{"formula": "mercury telluride", "sg": "P63/mmc", "case": "at p = 1 GPa", "xc": "vdW-DF2", "remark": "doubtful", "mean Fermi velocity [10⁵ m/s]": 2.716}